First-principles data

Crystal & Case & Functional & Remark & Ru–O bond length of the newly formed bond in the product [Å] \\
\hline
amorphous WO3 with 4.1 OH per nm² (a model of tungsten's native oxide) & reaction Ru(dmbd)(CO)3 → Ru(dmbd)(CO)2* + CO (Ru(dmbd)(CO)3 = tricarbonyl(2,3-dimethylbutadiene)ruthenium), 1.46 nm² cell & r²SCAN+rVV10 & one patch of a glass that a learned potential made & 2.22 \\
methylated amorphous SiO2 (a model of SiOCH), with 2.8 Si-CH3 and 1.4 OH per nm² & reaction Ru(acac)2(CO)2 → Ru(acac)2(CO)* + CO (Ru(acac)2(CO)2 = bis(acetylacetonato)dicarbonylruthenium), 1.45 nm² cell & r²SCAN+rVV10 & one patch of a glass that a learned potential made; the slab may have a lower form & 2.32 \\